Compound  Symmetry  System  Method  Remark  Core-level O 1s binding-energy shift (relative to the same site in the perfect crystal) [eV]  Core-level O 1s binding-energy shift (relative to the mean over O's sites in the perfect crystal) [eV]
InGaZnO4  P2/m  N on O's site next to a vacancy of In, Ga and Zn ordered in rows, charge +2, on the In site with 6 O at 2.15 to 2.21 Å and the O site with 1 Ga at 1.94 Å and 3 In at 2.21 to 2.23 Å, atom: O with 1 N at 1.27 Å and 2 In at 2.38 to 2.45 Å, 1.3 Å from the defect  PBEsol ΔSCF on r²SCAN geometries  such values missed their lab check; less sure, as charge may have moved towards the hole  3.24  3.01